{"compound": "polar Pca2₁ phase of Hf0.75Zr0.25O2 with 6.25 cat.% Ga and compensating vacancies on 1.56% of O sites", "system": "stress-free, one quasi-random Hf23Zr7Ga2O63 cell, uniform polarization reversal through the tetragonal structure", "method": "r2SCAN+rVV10", "remark": "this method missed its lab check; the tetragonal structure is distorted; real films switch at far lower fields", "intrinsic coercive field from the path's steepest slope (forward) [MV/cm]": 10.0, "intrinsic coercive field from the path's steepest slope (backward) [MV/cm]": 7.2}
{"compound": "TiN(001)/m-ZrO2(010)/TiN(001) stack with 5.5 extra O atoms per nm²", "system": "added O atom (bonded to 3 Zr at 2.08 to 2.10 Å; 4.3 Å into the monoclinic ZrO2(010) from the electrode's outer plane) at interstitial O (4.3 Å into the monoclinic ZrO2(010) from the electrode's outer plane) in a stack", "method": "r2SCAN", "remark": "one small model of the interface; includes a wider rearrangement of the stack", "Bader charge of O (ground state) [e]": -1.33, "gain of electrons on the atom with a core hole (in the bands within about 1 eV of the Fermi level)": 0.00}
{"compound": "reaction MoCp(NO)* → Mo(NO)* + (Cp)* on Mo(111)", "method": "rev-vdW-DF2", "remark": "this method puts whole depositions too far uphill", "reaction energy (each species adsorbed separately) [eV]": -0.02}
{"compound": "(2×1)-reconstructed Si0.5Ge0.5(100) surface with each dimer atom terminated by one hydrogen atom", "system": "etch step (*Si)Si(OH)3 + H2O(g) → *SiH + Si(OH)4(g) (H2O breaking the last Si-Si back bond; once the site has reacted with 2 H2O), at the Si that starts bonded to O at 1.63, O at 1.64, O at 1.64 and Si at 2.35 Å, whose 2.35 Å bond breaks, 1.22 nm² cell", "method": "HSE06-D3(BJ)//r2SCAN+rVV10 with a ωB97M-V cluster correction", "remark": "r2SCAN+rVV10 missed its lab check on barriers; may include the relief of strain in an etched pit; one random arrangement of the alloy", "reverse barrier (from the adsorbed products) [eV]": 2.44}